With PBE, we obtain for c-boron phosphide (uniaxial strain ε = -1% along [110]) a lowest optical phonon frequency at Γ (imaginary shown as negative) of 800.5 cm-1. Calculations on orthorhombic Nb3Ru6Co2Ni (Pmm2, #25) (at p = 4 GPa) with PBE yield a computed E_gap of 0.00 eV.